ScSi in Cmcm, No. 63, Cl interstitial defect | DFT-r2SCAN | ΔV_rel, 192-site supercell: 21.7 Å^3 | separation between the defect atom and its nearest Sc neighbour: 2.38 Å | Bader charge of the Cl defect atom: -1.03 e
AlMe2Cl on clean Nb(110), molecular adsorption, coverage 0.81 nm⁻² | r2SCAN+rVV10 (remark: at best metastable, as a reacted form is lower in r2SCAN+rVV10) | Bader charge on the adsorbate (net, positive for electron loss): -0.69 e | change in work function on adsorption (ΔΦ): -0.22 eV
Sc,F-codoped polar orthorhombic ZrO2 (Pca2₁) with Sc on 3.12% of cation sites and F on 1.56% of anion sites, no applied stress, random alloy modelled by one Zr31ScO63F SQS, single-domain, axis convention: 1 the longest axis, 3 parallel to P on the fluorite-referenced branch | DFT-PBEsol (remark: not checked against measurements) | piezoelectric stress coefficient e33: -1.48 C m⁻² | piezoelectric stress coefficient e31: -1.54 C m⁻² | piezoelectric stress coefficient e32: -1.76 C m⁻² | piezoelectric stress coefficient e15: -0.27 C m⁻² | piezoelectric stress coefficient e24: 0.74 C m⁻²
Al/Cl co-substituted anatase TiO2 with 1 Al on the Ti sublattice and 1 Cl on the O sublattice per 16 f.u., lowest-energy config. found, stress = 0, SG P1, ideal anatase axes, a ≤ b, single domain, const. strain, T = 0 K | DFT-PBEsol (remark: the same calculation in r2SCAN+rVV10 missed its lab check; the cell is polar, so this may be a frozen ferroelectric's response) | b-axis large-signal dielectric constant κ for a ±1 MV/cm field swing: 93.3 | induced polarisation along the b axis at 1 MV/cm, in the stiffer sense: 6.54 μC/cm2 | stored energy density at 1 MV/cm along the b axis for the stiffer field polarity: 3.19 J/cm³ | change in polarization on applying 1 MV/cm along the softer of the ±b directions: 9.81 μC/cm2 | stored energy density at 1 MV/cm along the b axis for the softer field polarity: 4.69 J/cm³